Simulation summary

Crystal  Symmetry  Case  Method  Result
cubic VNi₆O₈  Fm3̄m, #225  -  r²SCAN+U  volume per atom 9.7 Å^3/atom
cubic Ta₂Hg₂O₇  Fd3̄m, #227  -  DD-RSH-CAM with spin-orbit coupling  calculated energy by which the lowest direct gap exceeds the band gap with the DD-RSH-CAM functional 0.57 eV
hexagonal Pd₂Ta₃S₆  P6₃/mmc, #194  -  r²SCAN  density ρ 7.82 g/cm3; energy above the lowest-energy combination of other phases 65 meV/atom; cohesive energy E_c 5.48 eV atom⁻¹; DOS at the Fermi level 0.77 per eV per atom
Ba2PdI2  P-3m1  -  HSE06  calculated band gap 1.72 eV
cubic Mn₄GeSe₈  F4̄3m, #216  -  r²SCAN  elastic shear modulus 19 GPa; Young's modulus E 49 GPa
rhombohedral As₂Te₂Se  R3̄m, #166  -  r²SCAN+rVV10  calculated minimum vertical gap between the valence and conduction bands 0.66 eV
tetragonal Pt₂CsSi₂  I4/mmm, #139  -  r²SCAN  density ρ 7.70 g/cm3; energy above the lowest-energy combination of other phases 85 meV/atom; cohesive energy E_c 4.81 eV atom⁻¹; DOS at the Fermi level 0.53 per eV per atom
rhombohedral Sc₂CoCaSbI₄  R3m, #160  neutral I vacancy, I-rich  r²SCAN+rVV10  defect formation enthalpy ΔH_f 3.29 eV
spinel Sc₂CdSe₄  -  -  r²SCAN  density ρ 4.80 g/cm3; energy above the lowest-energy combination of other phases -4 meV/atom; cohesive energy E_c 4.38 eV atom⁻¹
orthorhombic BeZnGe₂N₄  Pmn2₁, #31  -  HSE06  formation enthalpy -0.45 eV atom⁻¹
monoclinic SnZnCu₂Te₃Se  Cm, #8  -  HSE06  calculated minimum vertical gap between the valence and conduction bands 0.54 eV; calculated band gap with SOC 0.25 eV
cubic thallium astatide  Fm3̄m, #225  -  HSE06  calculated minimum vertical gap between the valence and conduction bands 2.29 eV; calculated band gap with SOC 1.55 eV; density ρ 7.34 g/cm3; energy above the lowest-energy combination of other phases -158 meV/atom